Simulation summary

r2SCAN run on Cu2MnS3 (C2/m) finished: plasma frequency = 2.10 eV, rms Fermi velocity = 2.67 ×10⁵ m/s, resistivity times mean free path = 31.9 ×10⁻¹⁶ Ω m², lowest plasma frequency = 1.37 eV, highest plasma frequency = 2.70 eV, resistivity times mean free path along best axis = 20.1 ×10⁻¹⁶ Ω m²
r2SCAN run on OTi3Zn (Cmcm) finished: plasma frequency = 3.35 eV, rms Fermi velocity = 3.08 ×10⁵ m/s, resistivity times mean free path = 13.8 ×10⁻¹⁶ Ω m², lowest plasma frequency = 2.01 eV, highest plasma frequency = 4.79 eV, resistivity times mean free path along best axis = 7.04 ×10⁻¹⁶ Ω m²